First-principles data

Q: What does r²SCAN+U give for the (100) facet of BaCaVO(PO$_4$)$_2$ in P2$_1$/c, No. 14 (half a plane of O termination above half a plane of O and O)?
A: The m$_{loc}$ of the uppermost V sites is 0.73 Bohr magnetons.

Task: estimate the r²SCAN result for the (102) surface of Zn3BeSe4 in I-42m (ending in Se over Zn3BeSe2).
Answer: E$_{surf}$ 0.44 J/m2

Task: estimate the r²SCAN result for the (100) facet of red lead (Pb$_3$O$_4$) (Pb (out of PbO$_2$) termination above 2 O (out of PbO$_2$) and Pb).
Answer: mean of the two principal surface stresses (tension positive) 0.0 N/m

Task: estimate the r²SCAN with HSE06 band edges result for a Mo-on-Y antisite in Y$_6$MoO$_{12}$ in R$\bar{3}$, No. 148 (in the growth that favours it most) (remark: further charges may be stable).
Answer: formation energy at the VBM for charge state +3 -6.95 eV

Task: estimate the r²SCAN+rVV10 with HSE06 band edges result for P on the S site in InS in R3m, No. 160 (site 3a at 0 0 0.29, in the growth that favours it most).
Answer: E$_{form}$ (E$_F$ at midgap) 1.07 eV

Q: What does r²SCAN+rVV10 give for the (10-11) surface of Cs3Nb2Cl9 in P63/mmc (ending in Cl over Cs)?
A: The computed surface band gap is 0.28 eV.

Q: What does r²SCAN give for Si on Ga's site next to a vacancy of P in zinc-blende GaP in F-43m (remark: Si_Ga–v_P can rearrange into a lower defect)?
A: The transition level ε(0/2+) measured from the VBM is 0.57 eV and the transition level ε(-/0) measured from the VBM is 1.18 eV.

Task: estimate the r²SCAN result for CuCdGaS$_3$ in Cm, No. 8.
Answer: computed band gap 0.57 eV